DFT results

Task: estimate the CCSD(T)//ωB97X-D3(BJ) result for gaseous InMe2(AsH3) (name: (arsine)dimethylindium) (remark: not checked against measurements).
Answer: VIE 6.18 eV, IE_ad 5.32 eV, electron affinity at the fixed neutral geometry 0.70 eV, AEA 1.29 eV and first VDE of the corresponding monoanion 1.67 eV

Task: estimate the ωB97M-V//ωB97X-D3(BJ) result for gaseous tBuF (name: tert-butyl fluoride).
Answer: VIE 11.46 eV and IE_ad 10.38 eV

Task: estimate the CCSD(T)//ωB97X-D3(BJ) result for gaseous LaOF (name: fluorooxolanthanum) (remark: not checked against measurements).
Answer: VIE 9.03 eV, IE_ad 8.72 eV and electron affinity at the fixed neutral geometry 0.83 eV

Task: estimate the r2SCAN-D4//ωB97X-D3(BJ) result for gaseous ZnCl2(NHMe2) (name: dichloro(dimethylamine)zinc) (remark: not checked against measurements).
Answer: VIE 9.54 eV, adiabatic ionization energy (cation is a weakly bound complex of fragments) 8.68 eV, AEA 0.53 eV and first VDE of the corresponding monoanion 1.86 eV